r²SCAN+U gives MnCr2F8 (space group I-42m) (at 300 K) a lattice thermal conductivity κ_L of an individual 100 nm crystallite along the a axis of 4.9 W/m·K, a lattice thermal conductivity along the b axis within a single 100 nm grain of 4.9 W/m·K and a lattice thermal conductivity along the c axis within a single 100 nm grain of 2.2 W/m·K.
r2SCAN gives BeZn3Se4 (space group I-42m) (calculated at 600 K) a lattice thermal conductivity κ_L of an individual 100 nm crystallite along the a axis of 3.9 W/m·K, a lattice thermal conductivity along the b axis within a single 100 nm grain of 3.9 W/m·K and a lattice thermal conductivity along the c axis within a single 100 nm grain of 3.5 W/m·K.
r²SCAN+rVV10 gives Rb2TiP2 (space group Ibam) (at 300 K) a lattice thermal conductivity κ_L of an individual 100 nm crystallite along the a axis of 0.87 W/m·K, a lattice thermal conductivity along the b axis within a single 100 nm grain of 0.62 W/m·K and a lattice thermal conductivity along the c axis within a single 100 nm grain of 3.6 W/m·K.
r2SCAN predicts that Ti2Zn2SrO7 (space group Imm2) (calculated at 300 K) has a lattice thermal conductivity κ_L of an individual 100 nm crystallite along the a axis of 5.5 W/m·K, a lattice thermal conductivity along the b axis within a single 100 nm grain of 3.1 W/m·K and a lattice thermal conductivity along the c axis within a single 100 nm grain of 3.6 W/m·K.
r2SCAN gives Ca3SrGe2 (space group Pmc21) (calculated at 300 K) a lattice thermal conductivity κ_L of an individual 100 nm crystallite along the a axis of 1.1 W/m·K, a lattice thermal conductivity along the b axis within a single 100 nm grain of 1.0 W/m·K and a lattice thermal conductivity along the c axis within a single 100 nm grain of 1.1 W/m·K.
r²SCAN+rVV10 gives ScBiSe3 (space group R3m) (calculated at 600 K) a lattice thermal conductivity κ_L of an individual 100 nm crystallite along the a axis of 1.6 W/m·K, a lattice thermal conductivity along the b axis within a single 100 nm grain of 1.6 W/m·K and a lattice thermal conductivity along the c axis within a single 100 nm grain of 0.35 W/m·K.
r2SCAN predicts that BaBiO(BO3) (space group Pnma) (at 300 K) has a lattice thermal conductivity κ_L of an individual 100 nm crystallite along the a axis of 0.96 W/m·K, a lattice thermal conductivity along the b axis within a single 100 nm grain of 3.5 W/m·K and a lattice thermal conductivity along the c axis within a single 100 nm grain of 1.1 W/m·K.
r²SCAN+rVV10 predicts that rucklidgeite (Bi2PbTe4) (calculated at 300 K) has a lattice thermal conductivity κ_L of an individual 100 nm crystallite along the a axis of 1.2 W/m·K, a lattice thermal conductivity along the b axis within a single 100 nm grain of 1.2 W/m·K and a lattice thermal conductivity along the c axis within a single 100 nm grain of 0.48 W/m·K.
r2SCAN predicts that InPd2Ti2Sb (space group I-42d) (calculated at 600 K) has a lattice thermal conductivity κ_L of an individual 100 nm crystallite along the a axis of 3.4 W/m·K, a lattice thermal conductivity along the b axis within a single 100 nm grain of 3.4 W/m·K and a lattice thermal conductivity along the c axis within a single 100 nm grain of 3.2 W/m·K.
r2SCAN gives YOF (space group Pnma) (at 600 K) a lattice thermal conductivity κ_L of an individual 100 nm crystallite along the a axis of 2.1 W/m·K, a lattice thermal conductivity along the b axis within a single 100 nm grain of 4.1 W/m·K and a lattice thermal conductivity along the c axis within a single 100 nm grain of 4.3 W/m·K.
r2SCAN predicts that HgCu2GeSe2S2 (space group Fmm2) (calculated at 300 K) has a lattice thermal conductivity κ_L of an individual 100 nm crystallite along the a axis of 1.0 W/m·K, a lattice thermal conductivity along the b axis within a single 100 nm grain of 1.1 W/m·K and a lattice thermal conductivity along the c axis within a single 100 nm grain of 0.73 W/m·K.
r2SCAN predicts that La2GeO7C (space group P-1) (calculated at 600 K) has a lattice thermal conductivity κ_L of an individual 100 nm crystallite along the a axis of 1.4 W/m·K, a lattice thermal conductivity along the b axis within a single 100 nm grain of 1.2 W/m·K and a lattice thermal conductivity along the c axis within a single 100 nm grain of 1.2 W/m·K.
r2SCAN predicts that Ga2Si2O7 (space group P21/c) (at 300 K) has a lattice thermal conductivity κ_L of an individual 100 nm crystallite along the a axis of 5.7 W/m·K, a lattice thermal conductivity along the b axis within a single 100 nm grain of 5.6 W/m·K and a lattice thermal conductivity along the c axis within a single 100 nm grain of 5.3 W/m·K.
r²SCAN+U predicts that MnSiB2O6 (space group R-3) (calculated at 300 K) has a lattice thermal conductivity κ_L of an individual 100 nm crystallite along the a axis of 12 W/m·K, a lattice thermal conductivity along the b axis within a single 100 nm grain of 12 W/m·K and a lattice thermal conductivity along the c axis within a single 100 nm grain of 5.6 W/m·K.
r2SCAN predicts that triclinic RuP4 (calculated at 600 K) has a lattice thermal conductivity κ_L of an individual 100 nm crystallite along the a axis of 8.2 W/m·K, a lattice thermal conductivity along the b axis within a single 100 nm grain of 8.0 W/m·K and a lattice thermal conductivity along the c axis within a single 100 nm grain of 7.7 W/m·K.
r2SCAN gives Ca5SeS4 (space group C2/m) (calculated at 600 K) a lattice thermal conductivity κ_L of an individual 100 nm crystallite along the a axis of 3.3 W/m·K, a lattice thermal conductivity along the b axis within a single 100 nm grain of 4.1 W/m·K and a lattice thermal conductivity along the c axis within a single 100 nm grain of 3.2 W/m·K.
r²SCAN+U predicts that VGaF6 (space group R-3) (calculated at 600 K) has a lattice thermal conductivity κ_L of an individual 100 nm crystallite along the a axis of 3.7 W/m·K, a lattice thermal conductivity along the b axis within a single 100 nm grain of 3.7 W/m·K and a lattice thermal conductivity along the c axis within a single 100 nm grain of 5.0 W/m·K.
r²SCAN+U gives Mg14NiMnO16 (space group Pmmm) (at 300 K) a lattice thermal conductivity κ_L of an individual 100 nm crystallite along the a axis of 14 W/m·K, a lattice thermal conductivity along the b axis within a single 100 nm grain of 13 W/m·K and a lattice thermal conductivity along the c axis within a single 100 nm grain of 11 W/m·K.
r²SCAN+rVV10 predicts that Cd2SnAs4 (space group Pnma) (at 600 K) has a lattice thermal conductivity κ_L of an individual 100 nm crystallite along the a axis of 0.65 W/m·K, a lattice thermal conductivity along the b axis within a single 100 nm grain of 1.1 W/m·K and a lattice thermal conductivity along the c axis within a single 100 nm grain of 0.83 W/m·K.
r2SCAN gives HoLiP4O12 (space group C2/c) (calculated at 600 K) a lattice thermal conductivity κ_L of an individual 100 nm crystallite along the a axis of 1.6 W/m·K, a lattice thermal conductivity along the b axis within a single 100 nm grain of 1.6 W/m·K and a lattice thermal conductivity along the c axis within a single 100 nm grain of 1.3 W/m·K.
r2SCAN predicts that La4O4Se2S (space group Amm2) (calculated at 600 K) has a lattice thermal conductivity κ_L of an individual 100 nm crystallite along the a axis of 2.0 W/m·K, a lattice thermal conductivity along the b axis within a single 100 nm grain of 2.5 W/m·K and a lattice thermal conductivity along the c axis within a single 100 nm grain of 0.84 W/m·K.
r²SCAN+rVV10 gives Pt2Se3S (space group P-3m1) (at 600 K) a lattice thermal conductivity κ_L of an individual 100 nm crystallite along the a axis of 14 W/m·K, a lattice thermal conductivity along the b axis within a single 100 nm grain of 14 W/m·K and a lattice thermal conductivity along the c axis within a single 100 nm grain of 0.78 W/m·K.
r2SCAN gives CuSm3SiS7 (space group P63) (calculated at 600 K) a lattice thermal conductivity κ_L of an individual 100 nm crystallite along the a axis of 0.93 W/m·K, a lattice thermal conductivity along the b axis within a single 100 nm grain of 0.93 W/m·K and a lattice thermal conductivity along the c axis within a single 100 nm grain of 1.3 W/m·K.
r²SCAN+rVV10 predicts that MoCrS4 (space group P-6m2) (calculated at 600 K) has a lattice thermal conductivity κ_L of an individual 100 nm crystallite along the a axis of 23 W/m·K, a lattice thermal conductivity along the b axis within a single 100 nm grain of 23 W/m·K and a lattice thermal conductivity along the c axis within a single 100 nm grain of 0.49 W/m·K.
r²SCAN+U predicts that CrSnMoO6 (space group P42nm) (at 300 K) has a lattice thermal conductivity κ_L of an individual 100 nm crystallite along the a axis of 11 W/m·K, a lattice thermal conductivity along the b axis within a single 100 nm grain of 11 W/m·K and a lattice thermal conductivity along the c axis within a single 100 nm grain of 11 W/m·K.
r2SCAN predicts that YSiBO5 (space group P31) (at 300 K) has a lattice thermal conductivity κ_L of an individual 100 nm crystallite along the a axis of 2.4 W/m·K, a lattice thermal conductivity along the b axis within a single 100 nm grain of 2.4 W/m·K and a lattice thermal conductivity along the c axis within a single 100 nm grain of 3.8 W/m·K.
r2SCAN gives AlTaO4 (space group P21/c) (at 300 K) a lattice thermal conductivity κ_L of an individual 100 nm crystallite along the a axis of 5.8 W/m·K, a lattice thermal conductivity along the b axis within a single 100 nm grain of 6.2 W/m·K and a lattice thermal conductivity along the c axis within a single 100 nm grain of 8.8 W/m·K.
r²SCAN+U predicts that mullite-type Mn2NdO5 (calculated at 300 K) has a lattice thermal conductivity κ_L of an individual 100 nm crystallite along the a axis of 4.7 W/m·K, a lattice thermal conductivity along the b axis within a single 100 nm grain of 6.5 W/m·K and a lattice thermal conductivity along the c axis within a single 100 nm grain of 8.1 W/m·K.
r²SCAN+rVV10 gives USb2O6 (space group C2/m) (at 600 K) a lattice thermal conductivity κ_L of an individual 100 nm crystallite along the a axis of 1.8 W/m·K, a lattice thermal conductivity along the b axis within a single 100 nm grain of 4.2 W/m·K and a lattice thermal conductivity along the c axis within a single 100 nm grain of 0.99 W/m·K.
r2SCAN gives GaZn2AgSe4 (space group Pm) (calculated at 300 K) a lattice thermal conductivity κ_L of an individual 100 nm crystallite along the a axis of 0.87 W/m·K, a lattice thermal conductivity along the b axis within a single 100 nm grain of 1.8 W/m·K and a lattice thermal conductivity along the c axis within a single 100 nm grain of 1.1 W/m·K.
r2SCAN predicts that Ag2GeTeO6 (space group P-31c) (calculated at 600 K) has a lattice thermal conductivity κ_L of an individual 100 nm crystallite along the a axis of 1.6 W/m·K, a lattice thermal conductivity along the b axis within a single 100 nm grain of 1.6 W/m·K and a lattice thermal conductivity along the c axis within a single 100 nm grain of 0.64 W/m·K.
r2SCAN gives ZnCd3O4 (space group Pmn21) (calculated at 300 K) a lattice thermal conductivity κ_L of an individual 100 nm crystallite along the a axis of 4.4 W/m·K, a lattice thermal conductivity along the b axis within a single 100 nm grain of 3.9 W/m·K and a lattice thermal conductivity along the c axis within a single 100 nm grain of 5.8 W/m·K.